Simulation summary

C atom in an interstitial position near the boundary between nitrided SiO₂ and 4H-SiC polar faces, 5.5 Å into the amorphous SiO2 from interface 1, the Si face, (0001), of 4H-SiC against nitrided SiO2, bonded to 1 O + 1 Si at charge +2, bonded to 1 O + 2 Si at charge -1 | r2SCAN (remark: one site in one model; shallow levels aren't counted; includes a wider rearrangement of the stack) | stable charge with the Fermi level at the VBM of 4H-SiC: 2 e | stable charge with the Fermi level at the CBM of 4H-SiC: 0.00 e